First-principles data

LuLi₂GaS₄ (I4̄) was studied in PET-OMat-S (machine-learned potential), where its VRH shear modulus G equals 13.97 GPa, its VRH-averaged elastic modulus E equals 37.35 GPa, its single-crystal elastic constant C11 equals 49.85 GPa, its single-crystal elastic constant C12 equals 29.14 GPa, its single-crystal elastic constant C13 equals 33.39 GPa and its single-crystal elastic constant C33 equals 53.09 GPa. Within GGA-PBEsol, Lu2Ge2O7 (C2/m) is found to have a bulk modulus B_0 of 137 GPa. Li₃BiS₄ (I4̄2m) was studied in HSE06, where its effective mass of electrons equals 0.76 m_e. RbKHgTe (F-43m) was studied in PET-OMat-S (machine-learned potential), where its lowest optical phonon frequency at Γ (imaginary shown as negative) equals 33.47 1/cm. Within optPBE-vdW, HfFe5 (F-43m) is found to have a V/N of 13.1 Å³/atom. Within r²SCAN, Cd₂Zn₂SeTe₃ (R3m) is found to have an a-axis lattice constant of 4.400 Å, a unit-cell edge length c of 43.31 Å, a density ρ of 5.607 g/cm^3 and an average nearest-neighbor distance of 2.653 Å. SrCaF4 (I41/amd) was studied in PET-MAD-S 1.6 (machine-learned potential), where its ΔH_f equals -4.26 eV atom⁻¹. Within LDA, TaWSiC₃ (P3m1) (remark: doubtful: it includes the strain energy of another functional's geometry) is found to have a ΔH_f of 0.23 eV atom⁻¹.